DFT results

- Ag2SnSbS4 (P2/m): AM05 (remark: doubtful: it includes the strain energy of another functional's geometry) formation energy per atom -0.21 eV per atom
- NiLu2S4 (Fd-3m, #227): PBEsol (remark: not the ground state) formation energy per atom -1.40 eV per atom
- Ta2Nb2SiC2 (R3m, #160): vdW-DF3-opt1 (remark: doubtful: it includes the strain energy of another functional's geometry) formation energy per atom -0.47 eV per atom
- Pt8Ag (I4/mmm, #139): r2SCAN formation energy per atom 0.03 eV per atom
- MgTiRh4Zn2 (P4/mmm, #123): PET-OMAD-S (machine-learned potential) formation energy per atom -0.62 eV per atom
- Ir2PtPd (P4/mmm, #123): r2SCAN+rVV10 formation energy per atom 0.16 eV per atom
- Nb2FeIr (P4/mmm, #123): LDA (remark: doubtful: it includes the strain energy of another functional's geometry) formation energy per atom -0.21 eV per atom
- Y5Ti3N8 (R-3m, #166), 50% unlike-species pairs, C2/m ordering: LDA (remark: doubtful: it includes the strain energy of another functional's geometry) formation energy per atom -1.99 eV per atom
- Ga2SnGeO7 (Cm, #8): HSE06 formation energy per atom -1.78 eV per atom
- Ir12FeCo2 (I4/m, #87): PET-OMat-S (machine-learned potential) formation energy per atom -0.02 eV per atom
- Sb2GaP3 (Immm): SCAN (remark: doubtful: it includes the strain energy of another functional's geometry) formation energy per atom 0.14 eV per atom
- PbGe3O8 (C2/m): r2SCAN formation energy per atom -1.58 eV per atom
- TaW2AlC2 (P6_3/mmc, #194): PET-OMat-S (machine-learned potential) formation energy per atom -0.23 eV per atom
- PbHgTe2 (C2/m, #12), C2/m ordering: OFR2 (remark: doubtful: it includes the strain energy of another functional's geometry) formation energy per atom -0.23 eV per atom
- SrP6 (Pm-3m, #221): PBEsol formation energy per atom 0.45 eV per atom
- Mn2CuGa (P4/mmm, #123): PET-OMat-S (machine-learned potential) formation energy per atom -0.04 eV per atom
- Ta2MoSi2C5 (P3m1, #156), 36% unlike-species pairs, P3m1 ordering: HSE06 (remark: doubtful: it includes the strain energy of another functional's geometry) formation energy per atom 0.12 eV per atom
- Fe4CoSn4 (I4/m): r2SCAN formation energy per atom 0.19 eV per atom
- MgHg3Se4 (R3m, #160): OFR2 formation energy per atom -0.48 eV per atom
- Hf5Zn2Al (I4/mmm): PET-MAD-S 1.6 (machine-learned potential) formation energy per atom -0.23 eV per atom
- Sc3GaN2 (P6_3/mmc, #194): PBEsol formation energy per atom -1.60 eV per atom
- CdSc2S4 (R-3m, #166): r2SCAN+D3(BJ) formation energy per atom -1.78 eV per atom
- Hf4CO2N (P4/mmm, #123): MACE-MPA-0 (machine-learned potential) formation energy per atom -1.90 eV per atom
- BaMgAl3 (I-4m2, #119): r2SCAN formation energy per atom -0.23 eV per atom